Simulation summary

[r2SCAN+SOC] Ir2 Ru1 Y4 (R-3m, No. 166), neutral Ir_i, 28-atom supercell, elemental reference states (remark: doubtful: it includes the strain energy of another functional's geometry): formation energy = -1.04 eV
[MACE-MPA-0 (machine-learned potential)] Cd4 Se1 Te4 Zn1 (Cm, No. 8), neutral Vac_Te (site 1 of 4), 30-atom supercell, elemental reference states: formation energy = 2.55 eV
[hybrid DFT (HSE06)] Cd6 Mg1 Se3 Te4 (R3m, No. 160), neutral Vac_Te (site 2 of 4), 42-atom supercell, elemental reference states: formation energy = 2.84 eV
[DFT (r2SCAN)] Ba1 P1 Sc1 (P4/nmm, No. 129), neutral Sc_Ba, 24-atom supercell, elemental reference states: formation energy = 1.38 eV
[DFT (LDA)] Ge1 Si2 Sn3 (I-4m2, No. 119), neutral O_i, 30-atom supercell, elemental reference states (remark: doubtful: it includes the strain energy of another functional's geometry): formation energy = -2.76 eV
[rev-vdW-DF2] Cd3 S2 Te1 (Cm, No. 8), neutral Vac_Te (site 2 of 2), 36-atom supercell, elemental reference states (remark: doubtful: it includes the strain energy of another functional's geometry): formation energy = 1.92 eV
[DFT (r2SCAN)] In1 Ir1 O8 Sc2 (Cmmm, No. 65), neutral Vac_Sc, 24-atom supercell, elemental reference states: formation energy = 13.70 eV
[hybrid DFT (HSE06)] Sb3 Sn1 Te4 Y8 (R-3m, No. 166), neutral Vac_Y (next to 3 Sb and 3 Te), 32-atom supercell, elemental reference states (remark: doubtful: it includes the strain energy of another functional's geometry): formation energy = 1.98 eV